When the reaction N-H* + HfCl4 → N-HfCl3* + HCl at a full inhibitor layer of butanoic acid (bound by nPrCOOH + NH2* → C4H7O2* + NH3; 4.3 per nm²), less one molecule per cell, on amorphous Si3N4, surface groups: 4.3 NH2/nm² + 4.3 NH/nm² (1.16 nm² cell, gas at 10 Pa) is calculated with transition-state theory on optB88-vdW//r²SCAN+rVV10 (remark: not checked against measurements; its edge-sharing tetrahedra may be unusually reactive; one patch of a glass that a learned potential made; the slab has a lower form; with estimated vibrations), the kB T² d ln k/dT for the reaction from the adsorbed state at 250 °C is 1.65 eV, the log10 of the surface reaction rate constant relative to the adsorbed state, k in s⁻¹, T = 250 °C is -2.7, the base-10 logarithm of the reverse rate coefficient in s⁻¹ at 250 °C is 7.7 and the log10 of the probability of reaction per gas-surface collision at 250 °C is -6.2. When the recoil ejection of F from the surface of initially bare Si(100), with buckled dimers (p(2×2)), then modified (added HF: 5.1 per nm²) (kick along the outward normal to the F atom, which has 1 F-Si bond to the surface and is outermost, 1.18 nm² cell at 0 K) is calculated with r²SCAN molecular dynamics (remark: this method missed its lab check on differences between elements' cohesive energies), the threshold energy for recoil ejection is 7.66 eV and the ratio of threshold recoil energy to frozen-atom removal energy is 1.23. When the reaction C2H3O2* + H2O → AcOH + OH* at a full inhibitor layer of acetic acid (bound by AcOH + OH* → C2H3O2* + H2O; 3.9 per nm²) on a-Ta2O5 with a surface OH coverage of 4.7 per nm² (1.27 nm² cell, gas at 10 Pa) is calculated with transition-state theory on rev-vdW-DF2//r²SCAN+rVV10 (remark: r2SCAN+rVV10 missed its lab check on layers' densities and losses; includes a rearrangement of the surface; one patch of a glass that a learned potential made; the reference surface relaxed to a lower form; the slab has a lower form), the kB T² d ln k/dT for the reaction from the adsorbed state at 250 °C is 0.09 eV and the log10 of the surface reaction rate constant relative to the adsorbed state, k in s⁻¹, T = 250 °C is 11.8. We ran r²SCAN+rVV10//rev-vdW-DF2 on solid Al(thf)Cl3 (molecular crystal, space group P21, hypothetical packing copied from the Ga analogue) (remark: the same calculation in rev-vdW-DF2 missed its lab check on differences between like compounds) and found that its sublimation energy excluding zero-point and thermal contributions is 105.8 kJ mol⁻¹ and its enthalpy change on sublimation at 298 K is 101.2 kJ mol⁻¹.